Calculated properties

1. (11-20) trigonal HfSiC₂ surface [P3m1, no. 156], thickness t = 8.3 Å: HSE03 electron affinity (EA) 2.7 eV
2. rhombohedral LuAlO₃ [R32, no. 155], point defect P(O) (next to 2 Al and 2 Lu), 16.7% P doping: LAK net spin magnetisation per cell 1 μ_B, maximum local spin moment 0.361 μ_B
3. orthorhombic BaGeO₃: SevenNet-0 (machine-learned potential) ΔEf -2.3 eV atom⁻¹
4. (001) cubic PdTe₂ surface [Pa-3, no. 205], thickness t = 13.1 Å: DFT (PBE) vacuum work function 4.6 eV